Computed values

HSE06 on r²SCAN geometries gives a Ga atom (bonded to 4 O; 2.86 Å from the defect) at interstitial H (charge -1; as a hydroxyl; nearest metals Ga at 2.5 Å, Zn at 2.5 Å, Ga at 2.9 Å, Zn at 2.9 Å and Zn at 3.2 Å) in a-InGaZnO₄ (low density, 4.75 g/cc) (remark: such values missed their lab check; a learned potential made the glass; metals trap two of the electrons, and in HSE06 such forms are almost never as stable as charge +1; includes a lasting rearrangement of the glass) a ⁷¹Ga quadrupole coupling constant (C_Q) of 18.4 MHz.